Computed values

Compound  Space group  System  Method  Result  measured
carbon  Fd-3m  biaxial ε∥ = +3%, (001) plane  HSE  calculated Eg 4.25 eV  C (diamond, Fd-3m): band gap = 5.47 eV (undoped)
SnGe  P3m1  -  WC  single-crystal elastic constant C44 23.54 GPa; Poisson's ratio from the Hill-averaged bulk and shear moduli 0.286; empirical Vickers hardness estimate 3.860 GPa; vL (polycrystal) 3.971 km/s; polycrystalline transverse sound velocity 2.173 km/s; elastic Debye temperature θD 233.9 K  -